| Crystal | Case | Theory | Remark | ΔΔE_TS (covered − clean, each vs. gas phase) [eV] |
|---|---|---|---|---|
| NH3* → NH2* + H* on Ir(111) at a MeCp precoverage of 1.9 nm⁻² | 1.61 nm² cell | optB88-vdW//rev-vdW-DF2 | the same calculation in rev-vdW-DF2 missed its lab check on clean surfaces' barriers; the clean surface's cell may differ in width | 0.16 |
| the reaction Mo(C6H6)2* → Mo(C6H6)* + C6H6* on Mo(110) precovered with 1.7 C6H6 per nm² | 1.75 nm² cell | optB88-vdW//rev-vdW-DF2 | the same calculation in rev-vdW-DF2 missed its lab check on clean surfaces' barriers; the clean surface's value is doubtful; DFT didn't follow the whole path; it binds differently on the clean surface | -0.15 |
| the reaction Ru(dmbd)(CO)3* → Ru(CH3C(CH)C(CH2)CH3)(CO)3* + H* on Ru(0001) precovered with 7.5 NH per nm² | 1.59 nm² cell, dmbd: 2,3-dimethylbutadiene | optB88-vdW//rev-vdW-DF2 | the same calculation in rev-vdW-DF2 missed its lab check on clean surfaces' barriers; it binds differently on the clean surface | 1.52 |
| the reaction HCOOH* → COOH* + H* on Rh(111) precovered with 6.0 CO per nm² | 1.01 nm² cell | RPBE//rev-vdW-DF2 | the clean surface's value is doubtful | 0.02 |
| reaction AlH3(N(CH3)3)* → AlH2(N(CH3)3)* + H* on Al-terminated θ-CuAl2(001) precovered with 8.2 Cl per nm² | 1.46 nm² cell | r2SCAN+rVV10//rev-vdW-DF2 | the same calculation in rev-vdW-DF2 missed its lab check on clean surfaces' barriers; the saddle has no imaginary mode on a rigid slab; the surface itself rearranges; the layer rearranges into a higher form than its reference, and a lower one may exist; it binds differently on the clean surface | -0.24 |
| reaction H2O* + O* → 2 OH* on Si-terminated tetragonal MoSi2(112) precovered with 14.5 O per nm² | 1.24 nm² cell | r2SCAN+rVV10//rev-vdW-DF2 | the same calculation in rev-vdW-DF2 missed its lab check on clean surfaces' barriers; the layer has a lower arrangement that the search missed; the surface itself rearranges; the layer rearranges into a lower form than its reference; may include a further rebuilding of the surface | -0.42 |
| reaction Co(iPr-amd)2* → Co(CH3CH(CH3)NC(CH2)NCH(CH3)CH3)(iPr-amd)* + H* on Si-terminated CoSi2(111) precovered with 5.4 Cl per nm² | 1.49 nm² cell, iPr-amd: N,N'-diisopropylacetamidinate | optB88-vdW//rev-vdW-DF2 | the same calculation in rev-vdW-DF2 missed its lab check on clean surfaces' barriers; the clean surface was searched harder than the layer; it binds differently on the clean surface | 0.64 |
| reaction Ni(CO)4* → Ni(CO)3* + CO* on Al/Ni-terminated NiAl(110) precovered with 3.2 CH3 per nm² | 0.94 nm² cell | RPBE//rev-vdW-DF2 | it binds differently on the clean surface | -1.09 |